First-principles data

Al2Bi2Cs2O7 (P-3m1); r2SCAN; per-atom electron population of the occupied Cs(5p) states: 5.9; barycentre of the filled part of the Cs 5p band referenced to the valence band edge E_v: -6.24 eV; per-atom electron population of the occupied Bi(6s) states: 1.5; barycentre of the filled part of the Bi 6s band referenced to the valence band edge E_v: -7.83 eV; per-atom electron population of the occupied Bi(6p) states: 1.6; barycentre of the filled part of the Bi 6p band referenced to the valence band edge E_v: -2.60 eV
AlZn2Au4Sr (R-3m); r2SCAN; per-atom electron population of the occupied Au(5d) states: 9.7; Au 5d-band center vs. E_F (occupied states): -5.05 eV; per-atom electron population of the occupied Zn(3d) states: 10; Zn 3d-band center vs. E_F (occupied states): -7.59 eV; per-atom electron population of the occupied Al(3p) states: 2.7; Al 3p-band center vs. E_F (occupied states): -4.57 eV